Simulation summary

Ba4N2HCl (space group R-3m)
functional: r2SCAN meta-GGA
remark: without LO-TO splitting
maximum zone-center phonon frequency (no LO-TO splitting): 734 cm⁻¹

ordered Mg0.5Cd0.5Se (space group I-42d)
functional: DFT-LDA
formation enthalpy: -0.89 eV atom⁻¹

RbZnSb (space group F-43m)
functional: DFT-LDA
formation enthalpy: -0.05 eV atom⁻¹

D022 Ni3V (space group I4/mmm)
functional: r²SCAN+SOC
N(E) within ~0.2 eV of E_F: 0.610 states/eV per atom